Simulation summary

[RPBE//rev-vdW-DF2] cyclo[CH(O)CHCHCHCH](ads) → CHCHCHCHCHO(ads) on Ru(0001): reaction barrier measured from the adsorbed reactant = 0.77 eV
[optB88-vdW//rev-vdW-DF2] reaction Mo(CH2CHCH2)Cp(CO)* → MoCp(CO)* + CH2CHCH2* on Mo(111) (remark: the same calculation in rev-vdW-DF2 missed its lab check; further bonds break past the saddle): reaction barrier measured from the adsorbed reactant = 0.39 eV